When a (010)-oriented surface of La2S3 (lanthanum sulfide) (#12) (18.9 Å thick film) is calculated with vdW-DF3-opt1, the VBM depth below vacuum is 5.2 eV.
When a (100)-oriented surface of ordered Rb0.5K0.5SbS2 (#5) (15.2 Å thick film) is calculated with TASK, the VBM depth below vacuum is 4.7 eV.
When a (11-20)-oriented surface of BeZn3S2Se2 (#160) (3.8 Å thick film) is calculated with r2SCAN, the VBM depth below vacuum is 6.4 eV.
When the (100) surface of NiAlNO (P4/nmm) (3.5 Å film) is calculated with HSE06, the VBM depth below vacuum is 5.4 eV.
When a (110)-oriented surface of GeTe2 (germanium ditelluride) (#122) (10.3 Å thick film) is calculated with HSE12, the VBM depth below vacuum is 5.6 eV.
We ran HISS on a (001)-oriented surface of GaVO4 (gallium vanadate) (#12) (6.2 Å thick film) and found that its VBM depth below vacuum is 8.5 eV.
We ran r2SCAN on a (110)-oriented surface of Cs2InCrI6 (#225) (16.6 Å thick film) (remark: not the ground state) and found that its VBM depth below vacuum is 5.7 eV.
We ran PBEsol on the (100) surface of CsCdInP2 (C2/m) (6.8 Å film) and found that its VBM depth below vacuum is 3.6 eV.
We ran SCAN on a (110)-oriented surface of BaAg2SiSe2Te2 (#42) (14.5 Å thick film) and found that its VBM depth below vacuum is 5.2 eV.
We ran rVV10 on a sheet of LaFI2 (P63/mmc) (4 layers) and found that its VBM depth below vacuum is 6.5 eV.
When a Se-for-S substitution (SeS) (3-fold site) in a sheet of Sc2S3 (scandium(III) sulfide) (sublattice concentration 1/21) is calculated with LDA, the VBM depth below vacuum is 7.1 eV.
We ran r2SCAN on a (001) slab of ordered Mg0.2Cd0.8O (≈9 Å thick, Cd → Hg substitution at the outermost Cd sites) and found that its VBM depth below vacuum is 5.1 eV.
When a (100)-oriented surface of NaIBr3 (#2) (11.1 Å thick film) is calculated with TM, the VBM depth below vacuum is 6.3 eV.
When a sheet of HfZrSe3Te (C2/m) (1 layer) is calculated with r²SCAN+D3(BJ), the VBM depth below vacuum is 5.5 eV.
When the (001) surface of LiO2 (Pa-3) (9.6 Å film) is calculated with PBEsol+D3(BJ), the VBM depth below vacuum is 4.7 eV.
When a 2D sheet of ZrSHBr (#160) (4 monolayers) is calculated with r²SCAN+D3(BJ) (remark: doubtful), the VBM depth below vacuum is 7.0 eV.
When the (100) surface of Cd4HgS3Se2 (Imm2) (8.4 Å film) is calculated with HSE06, the VBM depth below vacuum is 6.4 eV.
We ran LDA on a (001)-oriented surface of Mo2RuTe4 (#2) (14.1 Å thick film) and found that its VBM depth below vacuum is 5.0 eV.
We ran MVS on a (110)-oriented surface of Sr2ZnPAs (#36) (16.3 Å thick film) and found that its VBM depth below vacuum is 2.9 eV.
When a 2D sheet of ordered In0.25Ga0.75Se (#10) (1L) is calculated with HSE06+D3 (remark: doubtful), the VBM depth below vacuum is 6.4 eV.
We ran sX-LDA on a (010)-oriented surface of Al2Te3 (aluminum telluride) (#9) (6.3 Å thick film) and found that its VBM depth below vacuum is 5.7 eV.
We ran PBEsol+SOC on a (110)-oriented surface of Cs2MnCl6 (#225) (3.6 Å thick film) and found that its VBM depth below vacuum is 6.5 eV.
When a 2D sheet of Li2TeI6 (#148) (2 monolayers) is calculated with PBEsol+D3(BJ), the VBM depth below vacuum is 6.4 eV.
When a (11-20) slab of Rb4BeP2 (thickness ≈ 9 Å, indices referred to the ordered cell) is calculated with HSE06, the VBM depth below vacuum is 2.7 eV.